r²SCAN predicts that amorphous Si83Li17 oxide (remark: a learned potential made the glass) has a low-frequency dielectric constant of 4.61. r²SCAN predicts that (B2O3)0.555(SiO2)0.319(Al2O3)0.126 glass (remark: a learned potential made the glass) has a low-frequency dielectric constant of 3.85. r²SCAN predicts that amorphous Al77Si18Zr5 oxynitride with 46% N (remark: a learned potential made the glass) has a low-frequency dielectric constant of 10.2. r²SCAN predicts that amorphous Sb22Ge21As19Se38 (remark: a learned potential made the glass) has a low-frequency dielectric constant of 19.5. r²SCAN gives (ZnO)0.71(GeO2)0.19(SnO2)0.1 glass (remark: a learned potential made the glass) a low-frequency dielectric constant of 12.1. r²SCAN predicts that amorphous Si78Zr22 oxide (remark: a learned potential made the glass) has a low-frequency dielectric constant of 5.60. r²SCAN predicts that (SiO2)0.519(Al2O3)0.23(B2O3)0.148(P2O5)0.104 glass (remark: a learned potential made the glass) has a low-frequency dielectric constant of 4.51. r²SCAN predicts that (HfO2)0.851(Al2O3)0.149 glass (remark: a learned potential made the glass) has a low-frequency dielectric constant of 16.3. r²SCAN gives amorphous Al56Zr39Ta5 oxide (remark: a learned potential made the glass) a low-frequency dielectric constant of 15.5. r²SCAN predicts that Si66C5N29 glass (at.%, density 2.578 g/cm³) (remark: a learned potential made the glass) has a low-frequency dielectric constant of 12.7. r²SCAN gives amorphous Ge51Nb30Si19 oxide (remark: a learned potential made the glass) a low-frequency dielectric constant of 7.81. r²SCAN predicts that amorphous Zn77Sn23 oxide (remark: a learned potential made the glass) has a low-frequency dielectric constant of 12.7. r²SCAN gives amorphous Al36Ba25Zn25Si14 oxide (remark: a learned potential made the glass) a low-frequency dielectric constant of 9.70. r²SCAN predicts that (SiO2)0.824(Al2O3)0.176 glass (remark: a learned potential made the glass) has a low-frequency dielectric constant of 4.77. r²SCAN predicts that amorphous Si75K25 oxide (remark: a learned potential made the glass) has a low-frequency dielectric constant of 5.08. r²SCAN gives (HfO2)0.71(Ta2O5)0.161(Al2O3)0.129 glass (remark: a learned potential made the glass) a low-frequency dielectric constant of 17.0.